Calculated properties

compound; case; theory; remark; C_Q(¹⁷O) [MHz]; electric-field-gradient (EFG) asymmetry η
amorphous InGaZnO₄ generated with a cooling rate of 3 K/ps; "O atom (bonded to 1 In, 1 Ga and 1 Zn; 2.81 Å from the defect) at interstitial H (charge +1; as a hydroxyl; nearest metals Zn at 2.3 Å, Ga at 2.4 Å, Zn at 2.4 Å, In at 2.6 Å and Zn at 2.7 Å)"; r²SCAN; "such values missed their lab check; a learned potential made the glass"; 4.10; 0.04